compound, case, method, remark, result
amorphous SiO2 with 2.1 OSiMe3 and 2.1 OH per nm², "band of the antisymmetric Si-O stretch of O bonded to two Si (the 2nd highest in wavenumber of 3 such; one mode per cell), 1.5 nm² cell", DFT-PBEsol, "not checked against measurements; one small patch, and a learned potential made the glass; rough, from few k-points", in-plane IR intensity per cell (x + y) 55 km/mol
otherwise H-covered Si(110), "band of the symmetric N-H stretch of NH2 bonded to Si (one mode per cell) at the reacting site after the step NH3(g) → NH2* + H* (at two bonded surface atoms (bare Si and bare Si)), 1.3 nm² cell", rev-vdW-DF2, not checked against measurements; the product may have lower forms, absolute IR intensity A per cell (E-field perpendicular to the surface) 1.4 km/mol